[GGA-PBE] (100) Ga3P2As surface [I-4m2], 5.8 Å film (remark: doubtful: it includes the strain energy of another functional's geometry): γ_surf = 0.7 J/m²
[LDA] (11-20) NiTeSe surface [P3m1], 5.6 Å film: γ_surf = 0.9 J/m²
[PET-MAD-S 1.6 (machine-learned potential)] (110) ScGa surface [Pm-3m], 14.2 Å film: γ_surf = 1.2 J/m²
[LDA] (100) TaNiAl2 surface [I-4m2], 3.8 Å film: γ_surf = 2.0 J/m²
[PET-OMat-S (machine-learned potential)] (11-20) CoAg surface [P-6m2], 6.7 Å film: γ_surf = 1.0 J/m²
[GGA-PBEsol] Lu [P63/mmc], (0001) surface, 13.4 Å film: γ_surf = 1.3 J/m²
[GGA-PBE] Nb2CN [P-3m1], (10-10) surface, 10.4 Å film (remark: doubtful: it includes the strain energy of another functional's geometry): γ_surf = 2.2 J/m²
[r2SCAN+rVV10] (010) TiSi surface [Cmmm], 4.2 Å film: γ_surf = 1.3 J/m²
[r²SCAN] (11-20) CuZn surface [R-3m], 7.9 Å film: γ_surf = 1.4 J/m²
[GGA-PBE] (001) Hf3C2N surface [Immm], 14.6 Å film (remark: doubtful: it includes the strain energy of another functional's geometry): γ_surf = 4.1 J/m²
[GGA-PBE] (010) CaF2 surface [Pnma], 7.3 Å film: γ_surf = 0.5 J/m² [experimental value: CaF2 (phase not stated): surface energy = 0.45 J/m² (78 K)]
[MACE-MPA-0 (machine-learned potential)] (11-20) ordered Sn0.5Ge0.5Sb surface [R3m], 7.3 Å film: γ_surf = 0.2 J/m²
[PET-OMAD-S (machine-learned potential)] (010) ordered In0.75Al0.25P0.5As0.5 surface [Cm], 10.4 Å film: γ_surf = 0.6 J/m²
[PET-OMat-S (machine-learned potential)] In2GaN2As [Imm2], (010) surface, 3.7 Å film: γ_surf = 0.5 J/m²
[GGA-PBEsol] Fe4Ni [Fmmm], (010) surface, 3.9 Å film: γ_surf = 2.6 J/m²
[GGA-PBEsol] (010) TaWMoP3 surface [Amm2], 4.9 Å film: γ_surf = 2.6 J/m²
[MACE-MPA-0 (machine-learned potential)] (111) PdRu3 surface [Pm-3m], 13.1 Å film: γ_surf = 1.9 J/m²
[revPBE] AuSn2 [Fm-3m], (111) surface, 7.7 Å film (remark: doubtful: it includes the strain energy of another functional's geometry): γ_surf = 0.3 J/m²
[LDA] (11-20) ordered Cd0.6Zn0.4S0.6Se0.4 surface [R3m], 6.1 Å film (remark: doubtful: it includes the strain energy of another functional's geometry): γ_surf = 0.6 J/m²
[LDA] Ti2CuAl [Pmmm], (110) surface, 9.2 Å film (remark: doubtful: it includes the strain energy of another functional's geometry): γ_surf = 2.0 J/m²
[GGA-PBE] VS2 [P42/mnm], (100) surface, 8.5 Å film (remark: doubtful: it includes the strain energy of another functional's geometry): γ_surf = 0.3 J/m²
[GGA-PBEsol] Ag [Fm-3m], (110) surface, 7.2 Å film: γ_surf = 1.2 J/m² [experimental value: Ag (Fm-3m): mean surface energy = 1.13 J/m² (solid-vapor)]
[MACE-MPA-0 (machine-learned potential)] (11-20) C3Si5 surface [R3m], 6.4 Å film: γ_surf = 1.3 J/m²
[GGA-PBEsol] TlGaPAs [R3m], (11-20) surface, 8.3 Å film: γ_surf = 0.5 J/m²